At the HSE06 level, Y on Hf's site next to interstitial H in monoclinic HfO2 (P21/c) (net spin 1 μB at charge -1 and 0 μB at charge -2, in a metastable form at charge -1) (remark: one charge is never the lowest (negative U); the pair isn't bound at some charges; the host also self-traps holes; such barriers missed their lab check, and real ones can be far lower) shows a Marcus barrier for hole capture in charge state -2 of 0.12 eV.